Simulation summary

When vanadium disilicide (VSi$_{2}$) (space group P6$_{2}$22, No. 180) (Si-rich by 0.2 at.%) is calculated with RPBE + dilute-defect thermodynamics (remark: the same calculation in r2SCAN missed its lab check on diffusion in compounds; a lower path may exist), the in-plane (⟂ c) effective diffusion activation energy at 300 °C, V vacancy mechanism, including formation and migration terms is 4.51 eV, the E$_{a}$ = E$_{f}$ + E$_{m}$ for diffusion in the ab plane mediated by Si antisite-vacancy pairs at 300 °C, effective value is 4.26 eV and the basal-plane apparent activation energy for diffusion by the V interstitial mechanism at 300 °C, formation plus migration is 8.52 eV.